Computed values

Compound; Functional; Remark; Result
Ru(0001) on Y2SiO5(−111) (X2 oxyorthosilicate structure); r²SCAN+rVV10 with HSE06 band edges; -; electron barrier height 2.94 eV
a-Er₀.₆Al₀.₄O₁.₅ on 4H-SiC; r²SCAN with hybrid band edges; "a learned potential made the glass; 4f levels left out"; valence-edge offset (barrier for holes) 2.651 eV
tetragonal Si₃Ge (112) [diamond structure (110)] with a cubic ZnS (110) overlayer, coincidence cell 4; r²SCAN+rVV10; -; "work of separation 1.36 J m-2; min. cross-interface atomic distance 2.16 Å; interfacial dipole step Δ_dip -0.42 eV"
film of crystalline W₃YN₄ on a-ZrO₂, with 7 interfacial O atoms per nm²; r²SCAN with HSE06 band edges; "a learned potential made the glass; doubtful"; hole barrier height 3.377 eV
SnSb₂Te₄/In2Se3-oct bilayer; r²SCAN+rVV10 with HSE06 band edges; "unreliable, as it has next to no gap; this method failed a lab check: barrier for holes"; valence band step from SnSb₂Te₄ to In₂Se₃-oct -1.695 eV
Sr0.5Pb0.5SnO3/LaScO3 on Sr0.5Pb0.5SnO3(001); a dielectric-dependent hybrid + spin-orbit coupling; -; "valence band step from LaScO₃ to Sr₀.₅Pb₀.₅SnO₃ 0.432 eV; calculated band gap of Sr₀.₅Pb₀.₅SnO₃ 3.290 eV; calculated band gap of LaScO₃ 6.162 eV"
P3121 GeO2(10-10) on P63/mmc CuAlO2(11-20); r²SCAN+rVV10 with HSE06 band edges; -; "valence band step from CuAlO₂ to GeO₂ -2.87 eV; conduction band step from CuAlO₂ to GeO₂ -0.94 eV"
rhombohedral Th₃N₄ (0001) deposited on rhombohedral MgCN₂ (01-12); r²SCAN+rVV10 with HSE06 band edges; -; "valence band step from MgCN₂ to Th₃N₄ 1.37 eV; conduction band step from MgCN₂ to Th₃N₄ -1.42 eV"